Crystal, Symmetry, Theory, Result
U2O2Cl5, No. 65, r2SCAN+rVV10, crystallographic density D_x 4.75 g cm⁻³; E_hull (compound itself excluded from the hull) 18 meV per atom; E_coh per atom 5.28 eV atom⁻¹; electronic DOS g(E_F) 0.67 per eV per atom
monoclinic double perovskite strontium gadolinium tantalate, -, r²SCAN, crystallographic density D_x 7.06 g cm⁻³; E_hull (compound itself excluded from the hull) -31 meV per atom; E_coh per atom 6.68 eV atom⁻¹